DFT results

Compound	Symmetry	Case	Theory	Remark	Average outward relaxation of the first-neighbor shell around the defect [Å]	Maximum change in position of a host atom [Å]
Nb<sub>2</sub>Mo<sub>4</sub>IrAl	#6	neutral antisite Nb on the Ir sublattice (NbIr), 32-atom simulation cell	r²SCAN	-	0.029	0.089
tavorite-type HFeSO<sub>5</sub>	-	neutral S monovacancy (VS), 32-atom simulation cell	r²SCAN	not the ground state	-0.786	1.768